Relaxed structures from a DFT study of Se on P's site at the In core of the 90° Shockley partial in InP (F-43m)

They can include metastable forms and reference structures, such as a clean host or a free molecule. Learned potentials proposed many of the starting structures, and made any amorphous part.

The defect in the dipole's cell (In288P287Se, charge +1), relaxed in r2SCAN:
576
Lattice="20.4103 -20.5032 0.021 22.9027 20.5032 -0.0398 0 0 16.707" pbc="T T T"
P 11.42 -10.67 0.028
P 21.139 -7.264 0.002
P 28.301 -7.267 0
In 8.937 -6.378 0.028
In 23.549 -6.4 0
In 30.7 -6.433 0.022
P 30.78 -3.866 0.009
P 37.687 -3.931 -0.001
P 8.855 -3.818 0.029
P 16.501 -3.845 0.003
P 23.698 -3.839 -0.005
In 3.929 -2.977 0.027
In 18.947 -2.983 0
P 19.373 -0.45 -0.008
In 1.097 0.43 0.004
P 36.875 2.937 -0.007
P 22.076 2.991 -0.011
In 17.382 3.903 -0.006
In 24.492 3.865 -0.013
P 17.441 6.445 0.004
P 24.599 6.42 -0.006
P 31.883 6.36 0.04
In 34.307 7.247 -0.005
In 19.832 7.282 -0.005
In 27.018 7.262 0.001
P 12.646 9.792 -0.015
P 19.837 9.832 0.003
P 27.049 9.824 -0.004
In 15.039 10.626 0.032
In 22.231 10.691 -0.008
In 29.467 10.674 0.012
P 22.174 13.249 -0.014
P 29.432 13.24 -0.007
In 17.386 14.025 -0.004
In 24.575 14.1 -0.017
P 24.432 16.656 -0.035
In 19.63 17.494 -0.03
P 3.524 -0.439 0.07
In 8.185 0.426 0.05
In 31.867 3.779 0.114
P 15.002 13.174 0.088
In 14.554 0.6 0.196
In 33.181 -3.088 0.289
P 33.931 -0.616 0.903
In 12.066 0.605 1.466
P 36.003 -0.629 1.743
P 12.754 -3.717 1.927
In 12.673 -6.296 2.031
P 30.053 -0.499 2.006
In 25.394 0.446 1.99
In 40.84 0.45 2.04
P 11.427 3.042 2.014
In 6.752 3.902 2.034
In 13.789 3.947 2.046
In 9.063 7.283 2.029
P 22.834 20.058 2.048
P 17.62 -17.505 2.089
In 20.031 -16.647 2.095
P 19.911 -14.094 2.092
P 27.081 -14.058 2.066
In 15.03 -13.266 2.098
In 22.318 -13.24 2.091
P 15.037 -10.686 2.095
P 22.286 -10.685 2.087
P 29.446 -10.679 2.076
In 31.856 -9.899 2.087
In 10.213 -9.766 2.118
In 17.466 -9.825 2.095
In 24.685 -9.823 2.087
P 31.842 -7.361 2.092
P 17.52 -7.258 2.1
P 24.721 -7.268 2.085
P 10.231 -7.176 2.105
In 19.949 -6.405 2.092
In 27.121 -6.423 2.084
P 27.228 -3.865 2.075
P 5.214 -3.817 2.108
P 20.107 -3.845 2.099
In 36.509 -3.142 2.102
In 22.531 -2.967 2.08
In 29.623 -3.04 2.093
In 15.287 -2.921 2.059
P 15.913 -0.437 2.115
P 22.954 -0.427 2.057
In 4.774 0.438 2.135
In 18.288 0.429 2.106
P 4.389 2.98 2.071
P 18.511 2.984 2.082
P 25.712 2.993 2.062
In 35.542 3.72 2.08
In 28.165 3.824 2.073
In 20.903 3.855 2.082
P 35.508 6.319 2.07
P 21.005 6.411 2.085
P 28.243 6.392 2.082
P 13.84 6.478 2.081
In 30.676 7.236 2.133
In 16.246 7.264 2.093
In 23.404 7.279 2.085
P 16.242 9.809 2.115
P 23.433 9.839 2.082
P 30.705 9.82 2.098
In 18.632 10.661 2.094
In 25.842 10.695 2.083
P 18.579 13.213 2.095
P 25.804 13.258 2.073
In 20.963 14.085 2.077
In 28.216 14.126 2.084
P 20.826 16.64 2.06
In 23.209 17.512 2.055
In 34.221 -6.541 2.222
In 7.633 -2.909 2.158
P 7.229 -0.373 2.256
P 33.034 2.885 2.251
P 34.162 -4.002 2.41
In 32.353 0.415 2.653
P 12.326 -0.416 3.854
In 28.833 0.428 4.038
In 37.079 0.427 3.992
In 11.648 -2.876 4.088
P 26.45 -0.44 4.129
P 39.558 -0.437 4.057
P 14.926 2.976 4.118
P 36.847 2.971 4.149
P 7.875 3.107 4.141
In 39.286 3.839 4.13
In 10.265 3.944 4.112
P 10.256 6.483 4.118
P 24.429 16.648 4.143
In 19.627 17.527 4.134
P 21.225 -17.517 4.181
In 23.624 -16.657 4.184
P 16.275 -14.104 4.18
P 23.505 -14.105 4.179
In 18.697 -13.247 4.179
In 25.899 -13.249 4.172
P 11.421 -10.678 4.195
P 18.678 -10.688 4.177
P 25.853 -10.699 4.174
In 28.249 -9.872 4.168
In 13.835 -9.767 4.172
In 21.093 -9.833 4.176
P 21.142 -7.274 4.174
P 28.247 -7.331 4.174
P 13.861 -7.18 4.151
In 30.659 -6.594 4.187
In 16.315 -6.364 4.181
In 23.548 -6.405 4.171
In 9.025 -6.237 4.195
P 30.64 -4.07 4.166
P 37.696 -3.905 4.205
P 16.435 -3.801 4.187
P 23.692 -3.849 4.165
P 9.067 -3.63 4.202
In 3.927 -2.987 4.186
In 18.906 -2.963 4.177
In 26.096 -2.986 4.161
P 3.531 -0.446 4.176
P 19.37 -0.433 4.232
In 1.126 0.436 4.152
In 14.725 0.407 4.191
In 21.801 0.438 4.175
P 29.359 2.948 4.183
P 22.091 2.989 4.164
In 17.316 3.833 4.161
In 24.508 3.857 4.154
P 17.408 6.391 4.179
P 24.617 6.42 4.164
P 31.88 6.352 4.244
In 19.803 7.25 4.172
In 34.309 7.236 4.164
In 12.653 7.291 4.168
In 27.034 7.279 4.166
P 12.638 9.829 4.174
P 19.825 9.805 4.177
P 27.078 9.849 4.165
In 15.047 10.614 4.211
In 22.218 10.676 4.171
In 29.497 10.73 4.176
P 22.168 13.234 4.164
P 29.506 13.314 4.16
In 17.388 14.043 4.189
In 24.566 14.093 4.158
In 31.85 3.771 4.333
P 15.022 13.153 4.265
In 8.358 0.592 4.383
In 32.925 -3.126 4.489
P 32.253 -0.636 5.129
In 10.847 0.596 5.643
P 30.175 -0.632 5.949
P 36.119 -0.502 6.137
In 40.812 0.434 6.147
P 20.115 -3.85 6.249
In 29.583 -3.127 6.239
In 25.366 0.461 6.245
P 11.433 3.04 6.174
In 20.895 3.842 6.248
In 13.824 3.861 6.22
In 28.131 3.855 6.244
P 13.834 6.416 6.237
In 9.065 7.279 6.219
P 25.796 13.241 6.243
In 20.964 14.093 6.248
In 28.206 14.104 6.235
P 20.824 16.652 6.225
In 23.208 17.524 6.224
P 22.843 20.074 6.194
P 17.597 -17.516 6.262
In 20.015 -16.66 6.267
P 19.901 -14.103 6.27
P 27.081 -14.064 6.273
In 22.31 -13.251 6.268
In 15.072 -13.223 6.268
P 15.054 -10.655 6.254
P 22.277 -10.693 6.267
P 29.448 -10.679 6.26
In 31.851 -9.877 6.288
In 10.215 -9.769 6.28
In 17.482 -9.815 6.262
In 24.676 -9.831 6.259
P 17.533 -7.256 6.253
P 24.707 -7.277 6.263
P 31.841 -7.337 6.299
P 10.231 -7.179 6.277
In 27.109 -6.451 6.265
In 19.959 -6.405 6.259
In 12.673 -6.298 6.262
P 27.192 -3.898 6.261
P 5.195 -3.846 6.263
P 12.744 -3.713 6.269
In 22.538 -2.976 6.255
In 36.501 -3.05 6.277
In 7.602 -2.915 6.254
In 15.256 -2.907 6.295
P 6.986 -0.43 6.316
P 22.961 -0.438 6.26
In 4.616 0.431 6.296
In 18.134 0.435 6.305
P 4.38 2.985 6.258
P 18.489 2.98 6.253
P 25.693 3.005 6.253
In 35.636 3.844 6.279
In 6.753 3.892 6.255
P 21 6.402 6.258
P 28.233 6.415 6.262
P 35.557 6.405 6.253
In 16.229 7.246 6.269
In 23.403 7.266 6.251
In 30.663 7.264 6.307
P 16.238 9.795 6.297
P 23.431 9.826 6.256
P 30.7 9.839 6.269
In 18.63 10.647 6.265
In 25.84 10.68 6.251
P 18.587 13.198 6.266
In 34.232 -6.531 6.368
P 15.671 -0.374 6.411
P 33.218 2.94 6.432
P 34.186 -3.987 6.487
In 33.841 0.464 6.824
P 10.572 -0.425 8.024
In 11.272 -2.881 8.247
In 29.133 0.435 8.191
In 37.356 0.404 8.169
In 25.893 -13.202 8.347
P 25.872 -10.654 8.35
In 28.276 -9.821 8.346
P 13.898 -7.232 8.323
In 16.343 -6.399 8.347
P 16.505 -3.846 8.328
P 23.698 -3.838 8.348
In 3.936 -2.975 8.344
In 18.95 -2.983 8.344
In 26.105 -2.96 8.342
P 39.742 -0.453 8.28
P 19.375 -0.45 8.342
P 26.648 -0.433 8.26
In 21.778 0.443 8.328
P 36.875 2.937 8.346
P 7.934 2.992 8.322
P 22.077 2.991 8.341
P 29.393 2.977 8.311
P 15.008 3.114 8.332
In 10.296 3.901 8.273
In 17.384 3.905 8.346
In 24.493 3.865 8.339
In 39.289 3.854 8.324
P 10.254 6.445 8.3
P 24.6 6.421 8.347
In 34.307 7.247 8.345
In 12.656 7.252 8.324
In 19.833 7.283 8.348
P 12.646 9.792 8.338
P 27.05 9.825 8.347
In 22.232 10.692 8.343
P 22.175 13.25 8.338
P 29.433 13.241 8.333
In 17.386 14.025 8.349
In 24.577 14.102 8.329
P 24.437 16.658 8.313
In 19.63 17.494 8.322
P 21.214 -17.52 8.357
In 23.61 -16.655 8.36
P 16.279 -14.09 8.361
P 23.509 -14.098 8.357
In 18.7 -13.238 8.36
P 11.42 -10.67 8.371
P 18.675 -10.676 8.357
In 13.847 -9.804 8.35
In 21.092 -9.824 8.355
P 21.139 -7.263 8.354
P 28.301 -7.267 8.354
In 8.938 -6.377 8.359
In 23.549 -6.4 8.352
In 30.7 -6.433 8.376
P 30.78 -3.866 8.363
P 37.687 -3.931 8.353
P 8.857 -3.817 8.36
P 3.526 -0.439 8.418
In 1.098 0.43 8.355
In 8.185 0.426 8.377
P 17.442 6.447 8.357
P 31.883 6.36 8.392
In 27.019 7.263 8.353
P 19.838 9.833 8.356
In 15.039 10.626 8.384
In 29.467 10.675 8.358
P 15.002 13.175 8.441
In 14.569 0.602 8.539
In 31.867 3.779 8.467
In 33.181 -3.088 8.643
P 33.931 -0.616 9.256
In 12.075 0.617 9.783
P 36.003 -0.629 10.096
P 12.792 -3.728 10.239
In 25.395 0.446 10.343
P 17.62 -17.505 10.443
In 20.031 -16.646 10.447
P 19.911 -14.093 10.446
P 27.082 -14.06 10.42
In 22.318 -13.24 10.444
P 15.038 -10.687 10.445
P 22.285 -10.684 10.441
P 29.447 -10.681 10.43
In 31.857 -9.9 10.441
In 17.468 -9.826 10.447
In 24.685 -9.822 10.441
P 31.842 -7.362 10.446
P 24.721 -7.267 10.439
P 10.242 -7.183 10.436
In 19.951 -6.404 10.444
In 27.12 -6.423 10.438
In 12.693 -6.309 10.385
P 27.228 -3.865 10.429
P 20.106 -3.844 10.448
In 22.532 -2.967 10.432
In 29.623 -3.04 10.447
In 7.549 -2.875 10.373
In 15.334 -2.921 10.394
P 30.053 -0.499 10.36
P 22.954 -0.427 10.41
In 40.84 0.45 10.393
P 4.389 2.982 10.423
P 11.429 3.045 10.364
P 18.514 2.988 10.434
P 25.712 2.993 10.415
In 35.543 3.72 10.433
In 28.165 3.823 10.425
In 6.754 3.899 10.386
In 20.906 3.856 10.435
In 13.791 3.951 10.395
P 35.508 6.318 10.422
P 21.006 6.413 10.438
P 28.243 6.391 10.435
P 13.841 6.482 10.433
In 9.064 7.282 10.381
In 16.247 7.266 10.445
In 23.405 7.279 10.437
P 23.432 9.838 10.435
P 30.704 9.818 10.448
In 18.632 10.662 10.446
In 25.84 10.692 10.433
P 18.58 13.214 10.448
P 25.8 13.255 10.425
In 20.963 14.085 10.429
In 28.212 14.111 10.415
P 20.828 16.641 10.411
In 23.21 17.514 10.402
P 22.834 20.059 10.4
In 15.031 -13.268 10.451
In 10.217 -9.783 10.464
P 17.522 -7.258 10.45
P 5.179 -3.831 10.459
In 36.509 -3.143 10.456
P 15.921 -0.431 10.466
In 4.769 0.441 10.482
In 18.297 0.432 10.458
In 30.676 7.233 10.485
P 16.243 9.81 10.468
In 34.221 -6.541 10.576
P 7.236 -0.358 10.604
P 33.034 2.884 10.604
P 34.162 -4.002 10.763
In 32.353 0.415 11.006
P 12.341 -0.354 12.202
In 37.078 0.427 12.345
In 11.93 -2.829 12.439
P 39.558 -0.437 12.41
In 28.833 0.427 12.391
P 21.224 -17.516 12.534
In 23.623 -16.657 12.537
P 16.275 -14.104 12.533
P 23.505 -14.105 12.532
In 25.9 -13.25 12.526
In 18.697 -13.247 12.532
P 11.422 -10.681 12.549
P 18.678 -10.687 12.53
P 25.853 -10.7 12.527
In 28.249 -9.873 12.522
In 13.84 -9.776 12.526
In 21.092 -9.832 12.529
P 21.142 -7.273 12.527
P 28.247 -7.332 12.527
P 13.872 -7.187 12.504
In 30.659 -6.594 12.54
In 9.017 -6.405 12.548
In 16.327 -6.365 12.535
In 23.547 -6.404 12.524
P 30.64 -4.07 12.52
P 16.444 -3.801 12.542
P 23.69 -3.847 12.519
In 3.908 -2.976 12.538
In 18.916 -2.962 12.531
In 26.094 -2.986 12.515
P 3.532 -0.438 12.529
P 26.449 -0.44 12.483
In 1.122 0.438 12.505
In 14.752 0.431 12.545
In 21.803 0.438 12.529
P 29.359 2.948 12.537
P 14.933 2.994 12.471
P 22.092 2.989 12.518
P 36.847 2.971 12.503
P 7.876 3.096 12.493
In 17.325 3.842 12.515
In 39.286 3.839 12.484
In 10.265 3.941 12.463
In 24.508 3.855 12.508
P 17.411 6.397 12.533
P 24.615 6.418 12.518
P 10.255 6.48 12.471
In 34.31 7.231 12.517
In 12.653 7.289 12.521
In 19.806 7.252 12.526
In 27.032 7.273 12.52
P 12.638 9.828 12.527
P 19.825 9.808 12.53
P 27.069 9.843 12.519
In 22.218 10.676 12.524
In 29.49 10.705 12.529
P 22.167 13.234 12.517
P 29.475 13.298 12.513
In 17.388 14.042 12.542
In 24.565 14.091 12.511
P 24.421 16.647 12.496
In 19.629 17.527 12.487
P 37.697 -3.905 12.558
Se 9.059 -3.642 12.56
P 19.372 -0.431 12.587
P 31.88 6.351 12.597
In 15.047 10.614 12.565
P 15.022 13.153 12.618
In 8.383 0.585 12.734
In 31.85 3.77 12.687
In 32.925 -3.126 12.843
P 32.253 -0.636 13.482
In 10.854 0.596 14.026
P 30.175 -0.632 14.303
P 36.119 -0.502 14.491
In 40.811 0.434 14.5
P 11.433 3.044 14.53
P 22.843 20.075 14.548
P 17.596 -17.516 14.616
In 20.014 -16.659 14.621
P 19.9 -14.103 14.624
P 27.082 -14.068 14.626
In 22.309 -13.25 14.622
In 15.072 -13.224 14.622
P 15.055 -10.656 14.611
P 22.277 -10.693 14.62
P 29.448 -10.682 14.613
In 31.851 -9.878 14.641
In 10.219 -9.787 14.641
In 17.483 -9.816 14.617
In 24.676 -9.831 14.612
P 17.535 -7.256 14.611
P 24.706 -7.277 14.616
In 27.108 -6.452 14.618
In 19.961 -6.404 14.615
In 12.691 -6.313 14.614
P 5.147 -3.864 14.623
P 27.191 -3.898 14.615
P 20.113 -3.849 14.609
In 29.583 -3.127 14.592
In 36.501 -3.05 14.63
In 22.537 -2.976 14.611
P 22.961 -0.438 14.615
In 25.365 0.46 14.6
P 4.379 2.987 14.612
P 18.49 2.982 14.608
P 25.693 3.004 14.608
In 20.896 3.842 14.603
In 35.636 3.843 14.633
In 6.755 3.888 14.608
In 13.826 3.863 14.578
In 28.131 3.853 14.599
P 13.834 6.417 14.592
P 21 6.402 14.612
P 28.233 6.414 14.617
P 35.556 6.405 14.608
In 16.23 7.247 14.624
In 9.066 7.276 14.573
In 23.402 7.264 14.606
P 23.428 9.825 14.61
P 30.699 9.837 14.626
In 18.63 10.647 14.619
In 25.836 10.675 14.609
P 18.587 13.198 14.62
P 25.789 13.236 14.598
In 20.964 14.093 14.603
In 28.2 14.086 14.611
P 20.823 16.652 14.579
In 23.207 17.525 14.582
P 31.841 -7.338 14.653
P 10.242 -7.187 14.653
In 34.232 -6.531 14.721
P 12.773 -3.724 14.661
In 15.295 -2.903 14.666
P 6.989 -0.406 14.674
In 4.607 0.434 14.656
In 18.137 0.438 14.662
In 30.663 7.26 14.662
P 16.238 9.795 14.651
P 34.187 -3.987 14.84
In 7.497 -2.887 14.761
P 15.672 -0.366 14.769
P 33.218 2.94 14.786
In 33.841 0.463 15.178
P 10.571 -0.428 16.393
In 29.132 0.435 16.545
In 37.356 0.404 16.523
In 11.271 -2.883 16.627
P 39.742 -0.453 16.634
P 26.648 -0.433 16.614
In 10.297 3.901 16.632
P 21.214 -17.52 16.711
In 23.61 -16.654 16.717
P 16.279 -14.09 16.716
P 23.509 -14.098 16.71
In 18.7 -13.238 16.714
In 25.893 -13.203 16.699
P 18.675 -10.677 16.711
P 25.872 -10.654 16.701
In 13.847 -9.803 16.707
In 21.092 -9.824 16.709
In 28.276 -9.821 16.698
P 13.898 -7.231 16.686
In 16.343 -6.398 16.704
In 26.105 -2.961 16.696
In 21.777 0.443 16.683
P 7.934 2.992 16.678
P 29.393 2.977 16.665
P 15.005 3.111 16.688
In 39.289 3.854 16.678
P 10.254 6.445 16.654
In 12.656 7.252 16.68
